First-principles data

| compound | space group | system | functional | maximum atom-resolved spin moment [μB] |
|---|---|---|---|---|
| VFeP2S6 | C2 | at 1 GPa | rVV10 | 2.932 |
| Li₃CoAs₂O₈ | P2₁/c, monoclinic | - | DFT-r2SCAN | 1.880 |